DFT results

Compound, Case, Theory, Remark, Activation energy for molecular desorption from the Arrhenius equation at 250 °C [eV], log10(A_des / s⁻¹) for molecular desorption at 250 °C, log10 of the rate constant for non-dissociative desorption in s⁻¹ at 150 °C, log10 of the rate constant for non-dissociative desorption in s⁻¹ at 250 °C, log10 of the rate constant for non-dissociative desorption in s⁻¹ at 350 °C
a-HfO2 with an OH site density of 6.7 sites/nm², "tetrakis(dimethylamido)molybdenum adsorbed, surface cell area 1.19 nm²", transition-state theory on r²SCAN+rVV10, not checked against measurements; a structure isn't fully relaxed; one patch of a glass that a learned potential made, 1.38, 23.4, 6.9, 10.1, 12.2